First-principles data

crystal & space group & system & method & remark & result & expt. \\
\hline
TaSbCl & No. 156 & under an applied pressure of 2 GPa & PBE+D3(BJ) & - & DOS within ~0.2 eV of EF 0.427 states/eV per atom; mean carrier speed at the Fermi energy 5.369 10⁵ m/s & - \\
PbSn & No. 119 & - & PBE & - & mean atomic volume 31 Å³/atom & - \\
YScO3 & P63/mmc & +3% biaxial strain in the (0001) plane, other dimensions held & PBE & doubtful & hole effective mass (harmonic mean over directions) 1.420 m0 & - \\
pyrite-type CdS2 & - & +2% [111] uniaxial strain & PET-OMat-S (machine-learned potential) & - & E(ε) − E(0) 1.765 meV/atom; uniaxial stress σ (positive in tension) 1.289 GPa & - \\
ZrNiSi2 & Pmn21 & +3% uniaxial strain along [001] & LDA & - & DOS within ~0.2 eV of EF 0.333 states/eV per atom & - \\
Sc5In2N7 & Immm & Immm order with 43% unlike pairs & PBEsol & - & total energy with respect to the Immm configuration with 48% unlike-atom pairs 0.434 meV/atom & - \\
LiPd2Sn & No. 225 & - & rev-vdW-DF2 & - & bulk modulus K 116 GPa & - \\
titanium dioxide & No. 180 & +1% equibiaxial strain in (10-10) & GLLB-SC & doubtful & hole effective mass (harmonic mean over directions) 2.228 m0 & unstrained TiO2 (anatase, I41/amd): hole mass = 0.8 m_e (298 K) \\